First-principles data

Compound	Symmetry	Case	Method	Remark	Bulk modulus [GPa]	expt.
CaLaGdCu6	P63/mmc	-	PBEsol	-	73	-
FePd7	Fm-3m	-	MEAM (force field)	-	187	-
LuGeSi	Cmcm	-	r²SCAN	-	84	-
Nb5W2	R-3m	-	r²SCAN	-	208	-
TiTa2SnS8	P2/m	-	rVV10	-	40	-
Fe3PtSi4	R3	-	PET-OMat-S (machine-learned potential)	-	188	-
MnGa2Al6	P-62m	-	HSE06	-	93	-
LaLuO3	P3m1	-	r²SCAN	-	136	-
Lu2ZnGe2	Immm	-	HSE06	-	83	-
MgPbSeTe	Pmm2	-	PBEsol	-	35	-
BaSrMgH6	P3m1	-	PBEsol	-	45	-
TlCaSbBr6	P312	-	PET-OMAD-S (machine-learned potential)	-	15	-
NbRu2Zn	Fm-3m	-	PET-OMat-S (machine-learned potential)	-	204	-
molysite (FeCl3)	R-3	-	rVV10	not the ground state	20	-
ZrPd4Au4	I4/mmm	-	PET-OMat-S (machine-learned potential)	-	147	-
Cu	-	-	PBEsol	-	165	bulk modulus 142 GPa (isothermal)
NaIn2I3	Immm	-	PBEsol	-	18	-
rock-salt HfN	Fm-3m	-	CHGNet 0.3.0 (machine-learned potential)	-	248	bulk modulus 306 GPa (rock salt, from single-crystal elastic constants)
ScGa3C3	P63/mmc	-	PBEsol	-	165	-
Ir3Pd	Pmmn	-	PET-OMat-S (machine-learned potential)	-	290	-
Sb6MoO12	R-3	-	HSE06	-	13	-
LiSr2AgP2	P-6m2	on the lattice of LiBa2AgP2	SevenNet-0 (machine-learned potential)	-	26	-
NiCu6	R-3	-	HSE06	-	139	-
Sc4CdCu2Zn	R-3m	-	PET-MAD-S 1.6 (machine-learned potential)	-	81	-
ZrAg3	Pm-3m	on the lattice of VAg3	r²SCAN	-	166	-
Ag3TaSSe3	R3m	-	PET-OMat-S (machine-learned potential)	-	21	-
CsGeSb	P63mc	-	PBEsol	-	28	-
NiMoF6	R-3	-	PBEsol	-	32	-
Hf3NbZn8	P3m1	-	PET-OMat-S (machine-learned potential)	-	114	-
MgIrAgIn	P-42m	-	MACE-MPA-0 (machine-learned potential)	-	110	-
Nb5IrGa2	I4/mmm	-	r²SCAN	-	190	-
Pb	I4/mmm	-	r²SCAN	-	43	Pb (Fm-3m): bulk modulus 44 GPa (approximate value)